Calculations on a single Sn adatom at a close-packed step of Au(100) with transition-state theory on RPBE with r2SCAN+rVV10's prefactor (remark: the same calculation in r2SCAN+rVV10 missed its lab check on barriers) yield a rate per path of descending the step by a hop (25 °C) of 0.27 s⁻¹, a rate per path of descending the step by a hop (100 °C) of 100 s⁻¹, a rate per path of descending the step by a hop (250 °C) of 92000 s⁻¹ and a rate per path of descending the step by a hop (400 °C) of 4e+06 s⁻¹.